{"compound": "RuS", "system": "neutral S vacancy in a sheet, 36-atom cell", "method": "r²SCAN", "distance between the outermost atomic planes [Å]": 2.481, "average outward relaxation of the first-neighbor shell around the defect [Å]": -0.016, "maximum host-atom displacement [Å]": 0.055}
{"compound": "Ba₃Mg₃Au₆Zn₂Cd", "space_group": "#5", "method": "SevenNet-l3i5 (machine-learned potential)", "GH [GPa]": 11.00, "E_VRH [GPa]": 30.33, "highest phonon frequency at q = 0 for the cell used in the calculation [cm⁻¹]": 230.1, "enthalpy of mixing ΔH_mix from the C2 end members BaMgAu₂Zn and BaMgAu₂Cd [meV per atom]": 2.329, "Poisson's ratio (Voigt–Reuss–Hill average)": 0.378, "longitudinal wave velocity of the polycrystalline aggregate [km s⁻¹]": 2.609}
{"compound": "PdAu₃Cu₂In₃", "space_group": "#189", "method": "GGA-PBEsol", "theoretical energy band gap [eV]": 0.00}
{"compound": "Fe₁₃Co₃", "space_group": "#123", "method": "r²SCAN", "density ρ [g/cm³]": 8.116, "average nearest-neighbor distance [Å]": 2.458, "a [Å]": 5.693, "c-axis lattice parameter [Å]": 5.699, "avg. distance from Co to its 8 NNs [Å]": 2.461}
{"compound": "SrPdSi3", "space_group": "I4mm", "system": "(100) surface, 10.7 Å film", "method": "HSE", "remark": "doubtful", "density of states within about 0.2 eV of the Fermi energy [states/eV per atom]": 0.297}
{"compound": "TaCuZn2", "space_group": "Cmmm", "method": "AM05", "density of states within about 0.4 eV of the Fermi energy [states/eV per atom]": 0.381}
{"compound": "Ba₃NbSn₂O₉", "space_group": "#164", "method": "TASK", "remark": "doubtful: the average over energy may be far from the value at the Fermi level itself, and can even change the other way", "density of states within about 0.4 eV of the Fermi energy [states/eV per atom]": 0.300}
{"compound": "HfRu3C", "space_group": "Pm-3m", "method": "r²SCAN", "a [Å]": 4.060}
{"compound": "Pt₅Cu₂Ga", "space_group": "#55", "system": "(100) surface, 13.4 Å film", "method": "HSE", "vacuum work function [eV]": 4.86}
{"compound": "HfTaNb2S8", "system": "Te substituting for S (next to 2 Nb and 1 Ta) in a sheet, 1 in 24", "method": "GGA-PBEsol", "substitution energy [eV]": 1.06}
{"compound": "Mg₄Zn₄TeSe₇", "space_group": "#6", "method": "PET-OMat-S+D3(BJ) (machine-learned potential)", "transverse acoustic velocity vT in polycrystalline form [km s⁻¹]": 2.092, "ΘD (elastic) [K]": 239.3}
{"compound": "MgCdZn₃Te₅", "space_group": "#44", "method": "r²SCAN", "average volume per atom [Å3/atom]": 30.9}
{"compound": "Hf₄IrAu", "space_group": "#123", "method": "r²SCAN", "density of states within about 0.2 eV of the Fermi energy [states/eV per atom]": 0.492}
{"compound": "SrSiO₃", "space_group": "#33", "method": "optB86b-vdW", "remark": "doubtful: it includes the strain energy of another functional's geometry", "heat of formation [eV/atom]": -3.13, "experiment": "SrSiO3 (C2/c): formation enthalpy -1633.9 kJ/mol (298 K)"}
{"compound": "KIrS₂", "space_group": "#164", "system": "(112̄0) surface, 3.7 Å film", "method": "GGA-PBEsol", "E_vac − E_CBM [eV]": 2.93}
{"compound": "HfGe₂SiO₈", "space_group": "#71", "method": "LAK", "average volume per atom [Å3/atom]": 9.9}
{"compound": "IrPd₂Zn₅", "space_group": "#139", "system": "(100) surface, 9.7 Å film", "method": "BLYP", "remark": "doubtful", "density of states within about 0.2 eV of the Fermi energy [states/eV per atom]": 0.389}
{"compound": "Ca₄SnP", "space_group": "#123", "system": "In substitutional on Sn, 1 in 4", "method": "LDA", "density of states within about 0.4 eV of the Fermi energy [states/eV per atom]": 0.479}
{"compound": "YGa₂Sb", "space_group": "#123", "system": "Bi substitutional on Sb, 1 in 8", "method": "r2SCAN+SOC", "density of states within about 0.4 eV of the Fermi energy [states/eV per atom]": 0.342}
{"compound": "CaSb₂F₁₂", "system": "2D slab", "method": "LDA", "theoretical largest eigenvalue gap in the neighborhood of the Fermi level [eV]": 4.969, "theoretical electronic gap between occupied and empty levels [eV]": 4.969}
{"compound": "SrNiH₆", "space_group": "#166", "system": "neutral native H interstitial, 32-atom cell", "method": "HSE", "theoretical largest eigenvalue gap in the neighborhood of the Fermi level [eV]": 2.201, "theoretical electronic gap between occupied and empty levels [eV]": 0.000}
{"compound": "SrCaMgP₂", "space_group": "#36", "method": "GGA-PBEsol", "average volume per atom [Å3/atom]": 24.2}
{"compound": "GaAl₃PSb₃", "space_group": "#38", "method": "MACE-MPA-0 (machine-learned potential)", "heat of formation [eV/atom]": -0.23}
{"compound": "Hf₃Zr₂S₈Te₂", "system": "2D slab", "method": "HISS", "E_vac − E_CBM [eV]": 4.90}
{"compound": "BaAu₂Si", "space_group": "#141", "system": "(110) surface, 5.6 Å film", "method": "GGA-PBEsol", "theoretical energy band gap [eV]": 0.00}
{"compound": "W₃Cr₂", "space_group": "#123", "system": "(110) surface, 4.3 Å film", "method": "GGA-PBEsol", "specific surface energy [J m⁻²]": 3.34}
{"compound": "Sc₂Zr₆SO", "space_group": "#225", "method": "r²SCAN", "theoretical energy band gap [eV]": 0.00}
{"compound": "Ca2MgS3", "space_group": "Immm", "method": "HSE", "theoretical energy band gap [eV]": 3.67}
{"compound": "Ba₂LaTaO₆", "space_group": "#12", "system": "Hf substitutional on La, 1 in 4", "method": "mTASK", "largest on-site spin moment [μ_B]": 0.342}
{"compound": "Bi4Ge3O12", "space_group": "I-43d", "system": "Ag substituting for Ge, 1 in 6", "method": "GGA-PBEsol", "net spin magnetic moment per cell [μ_B]": 1, "largest on-site spin moment [μ_B]": 0.083}
{"compound": "Ga₈Te₂Se₅S", "space_group": "#1", "system": "As substitutional on Te (site 2 of 2), 1 in 4", "method": "LDA", "remark": "doubtful: it includes the strain energy of another functional's geometry", "substitution energy [eV]": 0.62}
{"compound": "ZrTiVN₄", "space_group": "#36", "method": "PET-OMat-S (machine-learned potential)", "remark": "doubtful: the cell and its end members may not have kept one structure", "enthalpy of mixing ΔH_mix from the Cmcm end members ZrTi₂N₄ and ZrV₂N₄ [meV per atom]": -10.81}